First-principles data

Compound, Space group, Functional, Result
TlCu2(SeO3)2, P-1, r2SCAN, magnetisation 0.059 T; spin polarisation at Fermi level -100 %
Sr8NiRh2, P-1, r2SCAN, magnetisation 0.014 T; spin polarisation at Fermi level 9 %
V4GeSiN2, P-6m2, r2SCAN, magnetisation 0.032 T; spin polarisation at Fermi level 14 %
Pu(BF4)3, P63/m, r2SCAN+U, magnetisation 0.28 T
Ag3RuF6, P21/c, r2SCAN, magnetisation 0.082 T
Cs3K3MnCl8, R-3m, r2SCAN+U+rVV10, magnetisation 0.11 T
Y7Co6Al7, P4/mbm, r2SCAN, magnetisation 0.046 T; spin polarisation at Fermi level -6 %
CrH2Cl6, C2/c, r2SCAN+U+rVV10, magnetisation 0.12 T